Calculated properties

Crystal, Space group, Case, Theory, Remark, DOS near EF (about ±0.2 eV) [states/eV per atom]
In5Au3Sb, Imm2, "(010)-oriented surface, 13.9 Å film", GAM, doubtful, 0.456